First-principles data

At the HSE06+D3(BJ) level, Ta₅CdS₁₂ (P3, No. 143) (far pair) shows a density of states within about 0.4 eV of the Fermi level of 0.266 states/eV per atom.
At the SevenNet-l3i5 (machine-learned potential) level, the (110) surface of CaLaS2 (P4/mmm) (17.2 Å film) shows a surface energy of 0.42 J/m2.
At the PET-OMAD-S (machine-learned potential) level, V₂Ru₃Ge₂ (R3m, No. 160) shows a shear modulus (Hill average) of 89.57 GPa, a Young's modulus (Hill average) of 236.3 GPa, an elastic constant C11 of 354.9 GPa, an elastic constant C12 of 160.3 GPa, an elastic constant C13 of 146.4 GPa and an elastic constant C33 of 345.5 GPa.
According to r2SCAN meta-GGA, a ZrTiN(010) slab (C2/m, No. 12) (4.7 Å film) has a work function of 3.25 eV.
According to r2SCAN meta-GGA, a neutral La vacancy defect (Vac_{La}) (13-fold site) in La₉Co₂Sn₃ (P3̄m1, No. 164) (28-atom cell) (remark: doubtful: the result may have an error that comes from the set-up or the analysis) has a mean outward shift of the defect site's first shell of neighbours of 0.091 Å.
At the DFT-LDA level, Ga replacing In (Ga_{In}) (site 2 of 2) in Mg₁₂RhIn₃ (P4/mmm, No. 123) (1 in 6) shows a density of states within about 0.4 eV of the Fermi level of 0.439 states/eV per atom.
According to HSE06 hybrid DFT, a BaPdSn(001) slab (P2₁3, No. 198) (7.1 Å film) has a work function of 3.28 eV.
According to vdW-DF-cx, O replacing C (O_{C}) in Si₅C (Cmc2₁, No. 36) (1 in 6) (remark: doubtful: it includes the strain energy of another functional's geometry) has a substitution energy of -3.37 eV.
At the HISS level, a neutral Pt vacancy (site 5 of 5) in NbMnPt14 (P4/mmm) (32-atom cell) shows a density of states within about 0.4 eV of the Fermi level of 0.528 states/eV per atom, a spin polarisation near the Fermi level of -18.05 % and a largest spin moment on one atom of 4.457 μB.
According to PBEsol+D3(BJ), Mg4ZnIn5 (P-1) has a calculated band gap of 0.00 eV.
According to HSE06 hybrid DFT, the (001) surface of Bi2O2Se (C2/c) (8.6 Å film) has an ionization energy of 6.30 eV. Experiment gives Bi2O2Se (I4/mmm) an ionisation energy of 5.1 eV (n-type, valence band level).
At the revM06 level, a neutral Te interstitial (Teᵢ) in WMo₃S₆Te₂ (Pm, No. 6) (24-atom cell) (remark: doubtful: the cells may differ in a second way, such as a distortion that only some of them made, so their differences needn't come from the stated change) shows a calculated widest gap near the Fermi level of 2.269 eV and a calculated gap between filled and empty levels of 2.269 eV.
According to DFT-LDA, a neutral Sr vacancy defect (Vac_{Sr}) (site 1 of 2) in Sr₃Ta₂TiO₉ (P3̄m1, No. 164) (45-atom cell, from the pure elements) (remark: doubtful: it includes the strain energy of another functional's geometry) has a formation energy of 3.04 eV.
According to HSE06 hybrid DFT, Li₂BaSiSSe₃ (Cm, No. 8) has a calculated band gap of 2.95 eV.
According to r2SCAN meta-GGA, a neutral Hf antisite on the Pd site (Hf_{Pd}) in Hf₂PdNi₃Al₂ (P3m1, No. 156) (32-atom cell) has a mean outward shift of the defect site's first shell of neighbours of 0.071 Å and a largest shift of a host atom of 0.233 Å.
At the DFT (PBEsol) level, an InGa₄PAs₄(112̄0) slab (R3m, No. 160) (8.1 Å film) shows a surface energy of 0.62 J/m2.